compound	symmetry	functional	average DOS within approximately ±0.2 eV of the Fermi level [states/eV per atom]
Bi$_{2}$PdLa	No. 129	r2SCAN+SOC	0.600